DFT results

We ran r²SCAN on the Na_{Ge} defect in stannite Cu2GeHgS4 (1 out of 4) and found that its lattice constant a is 5.486 Å, its lattice constant c is 10.82 Å, its mean distance from the doped site to its 4 nearest neighbours is 2.564 Å and its change in volume per atom is 2.292 %.
When the Ni_{V} defect (next to 3 C and 3 N) in trigonal C3N3V2Zr4 [P3m1, no. 156] (1 out of 6) is calculated with PBEsol, the lattice constant a is 3.197 Å, the lattice constant c is 15.11 Å, the mean distance from the doped site to its 6 nearest neighbours is 2.308 Å and the change in volume per atom is 0.594 %.